Computed values

Task: estimate the DFT-r2SCAN result for tetragonal MoTi₅N₆ [I4/mmm].
Answer: density 5.012 g/cm³, mean distance to the nearest neighbour 2.035 Å, lattice constant a 5.768 Å, lattice constant c 8.353 Å, mean distance from Mo to its 4 nearest neighbours 2.050 Å and mean distance from Ti to its 4 nearest neighbours 2.057 Å

Q: What does DFT-r2SCAN give for monoclinic SnSeO₅ [C2/c]?
A: The density is 4.582 g/cm³, the mean distance to the nearest neighbour is 1.733 Å, the lattice constant a is 6.996 Å, the lattice constant b is 8.791 Å, the lattice constant c is 7.185 Å and the β of the conventional cell is 114.4 °.

Q: What does DFT-r2SCAN give for Sr4Pd2LiCuAs4 [Imm2]?
A: The density is 5.517 g/cm³, the mean distance to the nearest neighbour is 2.740 Å, the lattice constant a is 4.294 Å, the lattice constant b is 17.48 Å, the lattice constant c is 7.487 Å and the mean distance from Cu to its 3 nearest neighbours is 2.461 Å.

Task: estimate the DFT-r2SCAN result for trigonal TiNb₂Ba₃O₉ [P-3m1].
Answer: density 6.494 g/cm³, mean distance to the nearest neighbour 2.197 Å, lattice constant a 5.752 Å, lattice constant c 7.048 Å and mean distance from Nb to its 6 nearest neighbours 2.037 Å

Q: What does DFT-r2SCAN give for triclinic Pd₄K₅Rb₃S₄Se₄ [P1]?
A: The density is 4.122 g/cm³, the mean distance to the nearest neighbour is 2.778 Å, the lattice constant a is 8.248 Å, the lattice constant b is 8.252 Å, the lattice constant c is 8.277 Å and the mean distance from Rb to its 11 nearest neighbours is 3.512 Å.

Q: What does DFT-r2SCAN give for orthorhombic Ir₂WNb₃Ta₄ [Amm2]?
A: The density is 15.38 g/cm³, the mean distance to the nearest neighbour is 2.778 Å, the lattice constant a is 4.609 Å, the lattice constant b is 4.610 Å, the lattice constant c is 15.97 Å and the mean distance from W to its 14 nearest neighbours is 2.994 Å.

Q: What does DFT-r2SCAN give for monoclinic Sc₅GeSe₂S₃ [C2/m]?
A: The density is 4.017 g/cm³, the mean distance to the nearest neighbour is 2.630 Å, the lattice constant a is 11.85 Å, the lattice constant b is 5.366 Å, the lattice constant c is 7.511 Å and the β of the conventional cell is 107.2 °.

Q: What does HSE06+D3 give for monoclinic Zr₂TiHfS₈ [C2]?
A: The density is 4.165 g/cm³, the mean distance to the nearest neighbour is 2.477 Å, the lattice constant a is 11.92 Å, the lattice constant b is 7.176 Å, the lattice constant c is 6.204 Å and the β of the conventional cell is 90.02 °.

Q: What does DFT-PBEsol give for monoclinic NiCu₅Ag₂Ru₄ [Cm]?
A: The density is 10.56 g/cm³, the mean distance to the nearest neighbour is 2.510 Å, the lattice constant a is 5.035 Å, the lattice constant b is 8.810 Å, the lattice constant c is 7.179 Å and the β of the conventional cell is 100.2 °.

Task: estimate the DFT-PBEsol result for Y4Co4InGa [P4/m].
Answer: density 6.997 g/cm³, mean distance to the nearest neighbour 2.550 Å, lattice constant a 6.827 Å, lattice constant c 3.951 Å, mean distance from In to its 4 nearest neighbours 2.844 Å and mean distance from Ga to its 4 nearest neighbours 2.649 Å

Q: What does DFT-r2SCAN give for hexagonal GaCuZr₆Ge [P-6]?
A: The density is 6.913 g/cm³, the mean distance to the nearest neighbour is 2.785 Å, the lattice constant a is 7.627 Å, the lattice constant c is 3.591 Å, the mean distance from Ga to its 9 nearest neighbours is 2.935 Å and the mean distance from Ge to its 9 nearest neighbours is 2.886 Å.

Q: What does DFT-r2SCAN give for trigonal RhKCsF₆ [P3m1]?
A: The density is 4.251 g/cm³, the mean distance to the nearest neighbour is 2.158 Å, the lattice constant a is 6.002 Å, the lattice constant c is 4.870 Å, the mean distance from Cs to its 12 nearest neighbours is 3.053 Å and the mean distance from K to its 12 nearest neighbours is 3.032 Å.